crystal; case; method; remark; segregation energy from the same sort of site in bulk NiSi (negative if bound) (most stable site) [eV]
Mo replacing Si at a (011) twin boundary in NiSi (MnP-type); areal solute density 1.51 atoms/nm²; RPBE; "not checked against measurements; the solute's site lies off the boundary plane"; -0.07